First-principles data

Q: What does r2SCAN give for ScAuSi(10-13) surface in P-6m2?
A: The surface energy σ is 1.47 J m-2.

Q: What does r2SCAN give for Co₆Si₂B in P-62m?
A: The ρ is 7.73 g/cm3, the decomposition energy (negative if stable) is 44 meV per atom, the energy of cohesion is 5.11 eV atom⁻¹ and the density of states at the Fermi level is 0.49 per eV per atom.

Task: estimate the r²SCAN+U result for ZnFe(CO3)2 in R-3.
Answer: largest atom-resolved magnetic moment 3.51 μB, net magnetization 0.00 T and magnetic energy difference ΔE = E_other − E_FM (lowest-energy other order) -1 meV per magnetic atom

Q: What does r2SCAN give for NaSrNiH₆ in F-43m (remark: the crystal is unstable)?
A: The H₂ release energy is -0.02 eV per molecule.

Q: What does r2SCAN give for Mn5Co6Ge in Immm?
A: The average volume per atom is 11.5 Å³/atom.

Task: estimate the r²SCAN+rVV10 result for CdI2-type MgI₂(01-12) surface in P-3m1.
Answer: surface energy σ 0.22 J m-2

Task: estimate the r²SCAN+rVV10 result for ScSb₅O₉ in Cm.
Answer: ρ 5.78 g/cm3, decomposition energy (negative if stable) 140 meV per atom and energy of cohesion 4.64 eV atom⁻¹

Q: What does r2SCAN give for NiPdSi₂ in P2₁/m?
A: The bulk modulus K is 173 GPa.